Simulation summary

BaGe2 in P-3m1, (11-22) surface by r2SCAN => surface energy σ 0.52 J/m²
PrCd3P3 in P63/mmc, (0001) surface by r2SCAN (remark: may be polar) => surface energy σ 0.70 J/m²
Y2BiSe4 in Imma, (010) surface by r2SCAN => surface energy σ 0.32 J/m²
triclinic F7PSi(111) slab in No. 1 by r2SCAN+rVV10 => surface energy σ 0.11 J/m²